DFT results

Calculations on hexagonal Ca-Ag-Sn compound CaAgSn (space group P-6m2) with r2SCAN yield a (ρλ)_max (worst transport axis) of 90.9 ×10⁻¹⁶ Ω m².
With r2SCAN, we obtain for hexagonal Ti-In compound Ti4In3 (space group P6/mmm) a (ρλ)_max (worst transport axis) of 28.7 ×10⁻¹⁶ Ω m².
Calculations on Ca6AgGa5 (space group Cmmm) with r2SCAN yield a (ρλ)_max (worst transport axis) of 17.0 ×10⁻¹⁶ Ω m².
With r2SCAN, we obtain for 4H-copper a (ρλ)_max (worst transport axis) of 6.88 ×10⁻¹⁶ Ω m².
Calculations on tetragonal Sc-Hf-Zr-Rh compound ScHfZrRh (space group P4mm) with r2SCAN yield a (ρλ)_max (worst transport axis) of 17.6 ×10⁻¹⁶ Ω m² and a charge-current spin polarization Pj of 16 %.
Calculations on orthorhombic La-Cu-Sn compound La3Cu2Sn3 (space group Cmcm) with r2SCAN yield a (ρλ)_max (worst transport axis) of 56.3 ×10⁻¹⁶ Ω m².
With r²SCAN+rVV10, we obtain for triclinic Ba-Pt-Bi compound Ba3Pt4Bi4 (space group P-1) a (ρλ)_max (worst transport axis) of 33.0 ×10⁻¹⁶ Ω m².
With r2SCAN, we obtain for Sc4Co2RhGa (space group R-3m) a (ρλ)_max (worst transport axis) of 532 ×10⁻¹⁶ Ω m².
With r2SCAN, we obtain for orthorhombic Sc-Zn-Al compound Sc2ZnAl3 (space group Pmm2) a (ρλ)_max (worst transport axis) of 20.7 ×10⁻¹⁶ Ω m².
Calculations on orthorhombic Mn3SiN (space group Cmcm) with r2SCAN yield a (ρλ)_max (worst transport axis) of 27.9 ×10⁻¹⁶ Ω m².
Calculations on tetragonal La-Cu-Au-Al compound La2CuAu3Al4 (space group P-4m2) with r2SCAN yield a (ρλ)_max (worst transport axis) of 22.9 ×10⁻¹⁶ Ω m².
With r2SCAN, we obtain for tetragonal strontium ruthenium rhodium silicide (Sr2RuRh3Si4) (space group P-4m2) a (ρλ)_max (worst transport axis) of 22.7 ×10⁻¹⁶ Ω m².
Calculations on Zr5Ru (space group C2/m) with r2SCAN yield a (ρλ)_max (worst transport axis) of 16.3 ×10⁻¹⁶ Ω m².
Calculations on orthorhombic Y4CCl6 (space group Pbam) with r²SCAN+rVV10 yield a (ρλ)_max (worst transport axis) of 243 ×10⁻¹⁶ Ω m².
Calculations on rhombohedral La8GeSb3Te4 (space group R-3m) with r²SCAN+rVV10 yield a (ρλ)_max (worst transport axis) of 26.7 ×10⁻¹⁶ Ω m².
With r2SCAN, we obtain for tetragonal Ti2CoIr2CuAl2 (space group P-4m2) a (ρλ)_max (worst transport axis) of 14.9 ×10⁻¹⁶ Ω m².
With r2SCAN, we obtain for monoclinic La-Rh-Pd-Zn compound La2RhPdZn (space group P21/m) a (ρλ)_max (worst transport axis) of 29.8 ×10⁻¹⁶ Ω m².
Calculations on LiUNpSe4 (space group Imma) with r²SCAN+rVV10 yield a (ρλ)_max (worst transport axis) of 251 ×10⁻¹⁶ Ω m² and a charge-current spin polarization Pj of 100 %.
With r2SCAN, we obtain for tetragonal lanthanum yttrium silicide (La2YSi2) (space group P4/mbm) a (ρλ)_max (worst transport axis) of 39.6 ×10⁻¹⁶ Ω m² and a charge-current spin polarization Pj of 21 %.
Calculations on Ba3MgZn3 (space group Cmcm) with r2SCAN yield a (ρλ)_max (worst transport axis) of 41.5 ×10⁻¹⁶ Ω m² and a charge-current spin polarization Pj of 13 %.
Calculations on monoclinic Sc-Pt-Ga compound Sc6Pt5Ga (space group P2/m) with r2SCAN yield a (ρλ)_max (worst transport axis) of 14.4 ×10⁻¹⁶ Ω m².
Calculations on Ba2RhZnN (space group P4/mmm) with r²SCAN+rVV10 yield a (ρλ)_max (worst transport axis) of 19.8 ×10⁻¹⁶ Ω m².
Calculations on Sc2Hf3NbN6 (space group C2/m) with r2SCAN yield a (ρλ)_max (worst transport axis) of 26.7 ×10⁻¹⁶ Ω m².
With r2SCAN, we obtain for LaZn2AlSi (space group Imm2) a (ρλ)_max (worst transport axis) of 44.6 ×10⁻¹⁶ Ω m².